Computed values

| Formula | Theory | Remark | ΔG_ads (harmonic approximation, 200 °C, 10 Pa) [eV] | ΔG_ads (harmonic approximation, 300 °C, 10 Pa) [eV] | ΔG_ads (harmonic approximation, 400 °C, 10 Pa) [eV] |
|---|---|---|---|---|---|
| Mo(110) with adsorbed MoO2Cl | optB88-vdW//rev-vdW-DF2 | the same calculation in rev-vdW-DF2 missed its lab check on binding energies; some starts fell apart, so it may be short-lived | -4.01 | -3.71 | -3.41 |